Within r2SCAN, the (101) surface of Li4IrO4 in I4/m (9.8 Å film) (remark: not the ground state; doubtful: two programs disagree under PBEsol) is found to have a γ_surf of 0.56 J m-2.
Within r2SCAN, a (010)-oriented monoclinic LaCO surface in C2/m (film 4.0 angstroms in thickness) is found to have a γ_surf of 0.82 J m-2.
The (100) surface of Tl4InBr5 in I4/m (20.7 Å film) was studied in LDA (remark: doubtful: it includes the strain energy of another functional's geometry), where its γ_surf equals 0.16 J m-2.
The (100) surface of ZnGeO3 in Pnma (10.1 Å film) was studied in LDA (remark: doubtful: it includes the strain energy of another functional's geometry), where its γ_surf equals 1.41 J m-2.
a (100)-oriented orthorhombic RuPdGeSi surface in Pmn2₁ (film 9.4 angstroms in thickness) was studied in LAK (remark: doubtful: it includes the strain energy of another functional's geometry), where its γ_surf equals 1.47 J m-2.
Within MACE-MPA-0 (machine-learned potential), the (010) surface of LaAuS2 in C2/m (11.5 Å film) is found to have a γ_surf of 0.48 J m-2.
a (100)-oriented tetragonal ZrCuGeAs surface in P4/nmm (film 3.7 angstroms in thickness) was studied in r2SCAN+SOC (remark: doubtful: it includes the strain energy of another functional's geometry), where its γ_surf equals 1.35 J m-2.
a (110)-oriented tetragonal MnRu₅Al₄ surface in P4/mmm (film 8.4 angstroms in thickness) was studied in r2SCAN (remark: doubtful: it includes the strain energy of another functional's geometry), where its γ_surf equals 2.44 J m-2.
a (100)-oriented tetragonal LaIrSn₃ surface in I4mm (film 11.9 angstroms in thickness) was studied in HSE06 (remark: doubtful: it includes the strain energy of another functional's geometry), where its γ_surf equals 0.83 J m-2.
The (110) surface of CoCu3Al4 in P4/mmm (8.2 Å film) was studied in MACE-MPA-0 (machine-learned potential), where its γ_surf equals 1.19 J m-2.
a (001)-oriented orthorhombic Zr₆NO₂ surface in Pnnm (film 4.9 angstroms in thickness) was studied in PBEsol, where its γ_surf equals 1.81 J m-2.
Within r2SCAN, a (110)-oriented cubic ScNbRuRh surface in F4̄3m (film 13.4 angstroms in thickness) is found to have a γ_surf of 1.78 J m-2.
The (10-10) surface of Nb3CN2 in P-62m (17.8 Å film) was studied in N12 (remark: doubtful: it includes the strain energy of another functional's geometry), where its γ_surf equals 2.78 J m-2.
a (100)-oriented tetragonal Mg₂CuInS₄ surface in I4̄2m (film 5.6 angstroms in thickness) was studied in PET-OMat-S (machine-learned potential), where its γ_surf equals 0.91 J m-2.
Within PBEsol, a (001)-oriented orthorhombic La₂In surface in Pnma (film 19.5 angstroms in thickness) (remark: doubtful: the cells may differ in a second way, such as a distortion that only some of them made, so their differences needn't come from the stated change) is found to have a γ_surf of 0.98 J m-2.
Within r2SCAN+rVV10, the (100) surface of NiAg2Cu4 in I4mm (6.9 Å film) (remark: doubtful: the cells may differ in a second way, such as a distortion that only some of them made, so their differences needn't come from the stated change) is found to have a γ_surf of 1.89 J m-2.
Within LDA, a (100)-oriented tetragonal ZrCoCu₂ surface in I4/mmm (film 7.2 angstroms in thickness) (remark: doubtful: it includes the strain energy of another functional's geometry) is found to have a γ_surf of 2.41 J m-2.
Within EAM (force field), a (100)-oriented tetragonal CoAu₈ surface in I4/mmm (film 4.3 angstroms in thickness) (remark: not the ground state) is found to have a γ_surf of 1.20 J m-2.
Within EAM (force field), the (10-10) surface of Co5Al in P-62m (11.2 Å film) is found to have a γ_surf of 2.26 J m-2.
Within HSE06, a (100)-oriented tetragonal TiTaCu surface in P4/nmm (film 8.0 angstroms in thickness) (remark: doubtful: it includes the strain energy of another functional's geometry) is found to have a γ_surf of 2.27 J m-2.
a (0001)-oriented rhombohedral FeCu₂Al₄ surface in R3̄m (film 13.2 angstroms in thickness) was studied in r2SCAN (remark: doubtful: the reference from which the result counts may be unsound), where its γ_surf equals 1.39 J m-2.
The (010) surface of Mg2SiO4 in Fddd (7.0 Å film) was studied in rigid-ion Morse (force field), where its γ_surf equals 1.13 J m-2.
a (010)-oriented orthorhombic Ca₂PtAu surface in Amm2 (film 3.9 angstroms in thickness) was studied in PET-OMat-S (machine-learned potential), where its γ_surf equals 0.70 J m-2.
Within SevenNet-l3i5 (machine-learned potential), a (101̄0)-oriented hexagonal Y₃CBi surface in P6₃/mmc (film 17.5 angstroms in thickness) is found to have a γ_surf of 0.33 J m-2.
Within r2SCAN, a (100)-oriented orthorhombic MgHgTe₂ surface in Pmn2₁ (film 4.6 angstroms in thickness) is found to have a γ_surf of 0.22 J m-2.
The (11-20) surface of NbCuSe2 in P63mc (7.0 Å film) was studied in PET-OMat-S (machine-learned potential), where its γ_surf equals 0.73 J m-2.
Within PBEsol, a (100)-oriented monoclinic Fe₂Pd₈Ag surface in C2/m (film 19.8 angstroms in thickness) is found to have a γ_surf of 2.13 J m-2.
a (112̄0)-oriented rhombohedral K₄CdBi₂ surface in R3̄m (film 9.1 angstroms in thickness) was studied in HSE06, where its γ_surf equals 0.24 J m-2.
The (100) surface of Sc2Mn2CSi2 in I4/mmm (7.5 Å film) was studied in r2SCAN+rVV10 (remark: doubtful: it includes the strain energy of another functional's geometry), where its γ_surf equals 1.81 J m-2.
a (100)-oriented tetragonal HfMn₂P₂ surface in I4/mmm (film 3.8 angstroms in thickness) was studied in r2SCAN, where its γ_surf equals 1.09 J m-2.
a (100)-oriented tetragonal ZrS surface in P4/nmm (film 16.1 angstroms in thickness) was studied in HSE06 (remark: doubtful: it includes the strain energy of another functional's geometry), where its γ_surf equals 1.21 J m-2.
Within HSE12, the (110) surface of Pd2NiAu in P4/mmm (3.9 Å film) (remark: doubtful: it includes the strain energy of another functional's geometry) is found to have a γ_surf of 1.26 J m-2.